Ag4SiGeSe2S4 in Cm, monoclinic | DFT (LDA) | electronic density of states near the Fermi level (within about 0.4 eV) 0.091 states/eV per atom
TaZr5C2N4 in P-6m2, hexagonal | DFT (PBEsol) | electronic density of states near the Fermi level (within about 0.4 eV) 0.250 states/eV per atom | modulus of rigidity (Hill average) 157.6 GPa | E_VRH 393.9 GPa | elastic stiffness coefficient c11 499.1 GPa | elastic stiffness coefficient c12 151.5 GPa | elastic stiffness coefficient c13 126.9 GPa
Hf2Ti3MoN6 in P-3m1 | DFT (LDA) | electronic density of states near the Fermi level (within about 0.4 eV) 0.495 states/eV per atom
Al6Ir2CoNb2Ti in Cmmm, orthorhombic | DFT (PBEsol) | electronic density of states near the Fermi level (within about 0.4 eV) 0.394 states/eV per atom | modulus of rigidity (Hill average) 96.89 GPa | E_VRH 245.2 GPa | highest zone-center phonon frequency of the computed cell 393.4 1/cm | ΔH_mix relative to Ti3CoIr2Al6 (Cmmm) and Nb3CoIr2Al6 (Cmmm) -12.81 meV/atom | isotropic Poisson ratio (VRH) 0.265
Sn2Ge3Se6 in C2 | DFT (r2SCAN) | electronic density of states near the Fermi level (within about 0.4 eV) 0.300 states/eV per atom
ZnAgTi4 in P4/mmm, tetragonal | DFT (PBEsol) | electronic density of states near the Fermi level (within about 0.4 eV) 0.832 states/eV per atom
Nb2SeS3 in Cm, monoclinic | r2SCAN+D3(BJ)-ATM | electronic density of states near the Fermi level (within about 0.4 eV) 0.617 states/eV per atom
AlCo2Cr in I4/mmm, tetragonal | hybrid DFT (HSE06) | electronic density of states near the Fermi level (within about 0.4 eV) 0.393 states/eV per atom | spin polarization near E_F 31.86 % | largest on-site spin moment 1.204 μB